DFT results

At the LDA level, HfGeN2 in P-6m2, #187 (remark: doubtful: it includes the strain energy of another functional's geometry) shows an E_f of -0.9 eV/atom.